Compound & System & Theory & Remark & Shortest bond length Al-O [Å] & Longest bond length Al-O [Å] & Bond length Al-N (to the adsorbate) [Å] \\
\hline
amorphous Al$_2$O$_3$ surface at a coverage of 7.2 OH per nm² & surface Al atom (bonded to 5 O, and to N of the adsorbate; 1.9 Å below the adsorbate-free surface's top heavy atom) beside intact adsorbed (3-aminopropyl)triethoxysilane, at a coverage of 0.45/nm² & r2SCAN+rVV10 & one small patch, and a learned potential made the glass; the surface is metastable, as it has a lower form & 1.83 & 2.16 & 2.01 \\